DFT results

Compound; Symmetry; Method; Total magnetic moment per atom [μB/atom]
ScCd8Ga7P8S8; P1; r2SCANh; 0.0